At the r2SCAN+rVV10 level, Sr$_3$Ga$_2$Sb$_4$ [C2/c, #15] shows a calculated least direct gap with spin-orbit coupling of 0.31 eV. At the r2SCAN meta-GGA level, MoO$_2$(TeO$_3$) [Cc, #9] shows a calculated least direct gap with spin-orbit coupling of 2.43 eV. According to r2SCAN+rVV10, ordered Na$_{0.5}$Li$_{0.5}$AgI$_2$ [I-4, #82] has a calculated least direct gap with spin-orbit coupling of 2.72 eV. According to r2SCAN+rVV10, LiTl$_2$PS$_4$ [Fddd, #70] has a calculated least direct gap with spin-orbit coupling of 2.09 eV. At the r2SCAN meta-GGA level, Li$_2$AcInS$_4$ [I-42m, #121] shows a calculated least direct gap with spin-orbit coupling of 3.32 eV. According to r2SCAN meta-GGA, PbAsO$_2$Cl [P2$_1$2$_1$2$_1$, #19] has a calculated least direct gap with spin-orbit coupling of 3.33 eV. At the r2SCAN meta-GGA level, queitite (Pb$_4$Zn$_2$Si$_3$O$_{11}$(SO$_4$)) shows a calculated least direct gap with spin-orbit coupling of 3.63 eV. According to r2SCAN+rVV10, K$_3$La$_3$SnS$_8$ [R-3m, #166] has a calculated least direct gap with spin-orbit coupling of 1.16 eV. At the r2SCAN meta-GGA level, Li5SbS4 [Immm] shows a calculated least direct gap with spin-orbit coupling of 1.86 eV. According to r2SCAN meta-GGA, Sr$_2$BiIn$_3$O$_8$ [R3m, #160] has a calculated least direct gap with spin-orbit coupling of 2.57 eV. According to r2SCAN+rVV10, K$_3$Tl$_3$HgBr$_8$ [R-3m, #166] has a calculated least direct gap with spin-orbit coupling of 2.58 eV. At the r2SCAN+rVV10 level, CaZnPI [R-3m, #166] shows a calculated least direct gap with spin-orbit coupling of 1.32 eV.